Simulation summary

crystal & symmetry & case & functional & remark & result \\
\hline
SnF4(001) & - & ligand transfer F* + BCl3 → Cl* + BFCl2, which hands Cl to a top Sn atom (originally bonded to 6 F; already with 1 Cl in place of as many F), 1.65 nm² cell & HSE06-D3(BJ)//r2SCAN+rVV10 & not checked against measurements; the product has a lower form & reaction energy (from the separated reactants to the separated products) 1.09 eV; desorption energy of the gaseous product 0.59 eV \\
SiO$_2$ on (001)-oriented Si & - & Si atom (bonded to 3 Si at 2.33 to 2.38 Å and 1 Al at 2.41 Å; bonded to the added Al; 1.9 Å into the Si from the interface) at a Si dangling bond (backed by three Si, a model of the Pb1 centre) with Al in place of the Si (charge 0; 0.8 Å into the Si from the interface) in a stack & HSE06 ΔSCF & atoms' shifts narrowly missed their lab check; one small model of the interface; the frozen core made Si's shifts 12% too large in test molecules & core-level Si 2p binding-energy shift (relative to the mean line inside the Si without the defect) -0.35 eV \\
α-cristobalite SiO2(101) with 4.9 single silanols per nm² & - & gain peak (mostly the O-H stretch of weakly hydrogen-bonded OH bonded to Si; the higher in wavenumber of 2 such) in the infrared difference spectrum (after less before, reacting groups only, field normal to the surface, 20 cm-1 line width) of the step O-H* + HfI4 → O-HfI3* + HI, 1.6 nm² cell & r2SCAN+rVV10 & not checked against measurements; the product may have lower forms & infrared intensity gained (per cell, as that of one line of the same height) 120 km/mol \\
an extra Mn atom in organosilicate glass (SiCOH) with one methyl group to each Si & - & charge +1, mean over cells & PBEsol on r2SCAN geometries & not checked against measurements; the glass is a bond-switching model & barrier to migrate 10 Å from its lowest site 1.02 eV \\
adsorbate-free Si(001)-(2x1) & - & band of the Si-Ge stretch of GeH3 bonded to Si (mixed with the motion of the slab's own bonds; one mode per cell) at the reacting site after the step GeH4(g) → GeH3* + H* (at the two atoms of one dimer (bare Si and bare Si)), 2.4 nm² cell & GGA-PBEsol & not checked against measurements; the product may have lower forms; rough, from few k-points & infrared intensity (per cell, summed over both in-plane directions) 0.2 km/mol \\
single Mn adatom at a densely packed step edge of Ir(100) & - & - & transition-state theory on RPBE with r2SCAN+rVV10's prefactor & the same calculation in r2SCAN+rVV10 missed its lab check on barriers & rate per path of descending the step by a hop (25 °C) 0.00016 s⁻¹; rate per path of descending the step by a hop (100 °C) 0.32 s⁻¹; rate per path of descending the step by a hop (250 °C) 1800 s⁻¹; rate per path of descending the step by a hop (400 °C) 220000 s⁻¹ \\
wurtzite ZnO & P63mc & Ga on Zn's site next to a vacancy of Zn, net spin 1 μB at charge 0 and 0 μB at charge -1 & HISS & - & mass-weighted displacement ΔQ between the charge states (0/-1) 2.66 amu^½ Å; largest displacement of an atom between the charge states (0/-1) 0.18 Å \\
hydroxylated α-Al$_2$O$_3$(0001) with 15.3 bridging OH per nm² & - & reaction O-H* + ZrBr4 → O-ZrBr3* + HBr (first ligand exchange), 1.37 nm² cell & HSE06-D3(BJ)//r2SCAN+rVV10 & - & computed gap of the thin slab with its surface states (before the step) 5.65 eV; highest occupied level of the slab (before the step, relative to vacuum) -6.32 eV; lowest unoccupied level of the slab (before the step, relative to vacuum) -0.67 eV; computed gap of the thin slab with its surface states (after the step, with any gaseous product gone) 4.99 eV; highest occupied level of the slab (after the step, with any gaseous product gone, relative to vacuum) -7.79 eV; lowest unoccupied level of the slab (after the step, with any gaseous product gone, relative to vacuum) -2.80 eV \\
Ca adatom on a free-standing 1T-HfSe$_2$ monolayer containing a single top-layer Se vacancy & - & at the transition state for passing through & r2SCAN+rVV10 & - & height above the sheet's mid-plane -0.07 Å; Bader charge of Ca 1.39 e; shortest Ca-Se distance 2.60 Å; shortest Ca-Hf distance 3.05 Å; deformation energy of the sheet 3.89 eV \\
a-InGaZnO (In:Ga:Zn = 5:1:6) & - & In atom (bonded to 6 O at 2.09 to 2.40 Å), defect-free, quenched sample 7 & HSE06 on r2SCAN geometries & such values missed their lab check, which had only other elements; a learned potential made the glass & quadrupole coupling C_Q of ¹¹⁵In -120 MHz \\
Ta(CH3)2(NH)Cl adsorbed on N-terminated ε-TaN(10-11) & - & - & RPBE//rev-vdW-DF2 & the same calculation in rev-vdW-DF2 missed its lab check; some starts fell apart, so it may be short-lived & formation energy (against Ta(s), CH4(g), HCl(g), NH3(g) and H2(g)) -2.00 eV \\
P21/c ZrO$_2$ co-doped with 3.12% Y and 3.12% Gd on the cation sublattice, charge-compensated by vacancies on 1.56% of O sites & - & stress-free, one quasi-random Zr30YGdO63 cell & r²SCAN & not checked against measurements; 4f levels left out & computed band gap (counting any defect levels) 4.10 eV \\